Simulation summary

| Formula | Symmetry | Case | Method | Remark | Result |
|---|---|---|---|---|---|
| InGaZnO4 (IGZO) | P2/m, monoclinic | Re dopant on a Ga site (ReGa), chemically ordered cations, lowest-energy relaxed structure in each charge state | DFT-HSE06 | the supercell may bias an open shell's anisotropy; not checked against measurements | formation energy change ΔE_form at the VBM for defect charge +3 and a -1.5% hydrostatic change in cell volume 258 meV; formation energy change ΔE_form at the VBM for defect charge +3 and a +1.5% hydrostatic change in cell volume -254 meV; change in defect formation energy at -2% biaxial strain in the (001) plane for charge state +3, with the Fermi level at the VBM -139 meV; change in defect formation energy at +2% biaxial strain in the (001) plane for charge state +3, with the Fermi level at the VBM 85 meV; change in defect formation energy at -1% strain under uniaxial stress along [100], charge state +3, Fermi level at the VBM 2 meV; change in defect formation energy at +1% strain under uniaxial stress along [100], charge state +3, Fermi level at the VBM -20 meV |
| tetragonal polymorph of HfO2 (P42/nmc) with 12.5% of its cation sites taken by Lu and 12.5% by Ta | - | stress-free, Hf24Lu4Ta4O64 SQS supercell, one configuration | DFT-PBEsol | not checked against measurements | pseudocubic lattice parameter, shortest axis 5.066 Å; b_pc (a_pc ≤ b_pc ≤ c_pc) 5.079 Å; largest pseudocubic lattice parameter 5.156 Å |
| baddeleyite-type hafnium oxide | - | Fe dopant on a Hf site (FeHf), charge +1, spin 5/2, about C1 symmetry, nucleus: O with 3 Hf at 2.04 to 2.17 Å, 4.01 Å from the atom with the most spin | DFT-HSE06 | - | principal component of A(¹⁷O) with the smallest absolute value -0.22 MHz; principal component of A(¹⁷O) with the second-largest magnitude -0.32 MHz; ¹⁷O HFC principal value A_ii (greatest in magnitude) -5.31 MHz; core-polarization contribution to the ¹⁷O isotropic hyperfine coupling constant 1.29 MHz |
| bare Ru(0001) | - | reaction Ru(chd)(CO)3 → Ru(chd)(CO)2* + CO* (Ru(chd)(CO)3 = tricarbonyl(1,3-cyclohexadiene)ruthenium) at a full inhibitor layer of aniline (bound by aniline → C6H6N* + ½ H2; 1.9 per nm²), 1.57 nm² cell, gas at 10 Pa | transition-state theory on r2SCAN+rVV10 | not checked against measurements; from a constrained structure, not a true saddle; with estimated vibrations | base-10 logarithm of the per-site net rate in s⁻¹ at 150 °C, assuming no competing reactions 4.2; base-10 logarithm of the per-site net rate in s⁻¹ at 250 °C, assuming no competing reactions 4.2; base-10 logarithm of the per-site net rate in s⁻¹ at 350 °C, assuming no competing reactions 4.1 |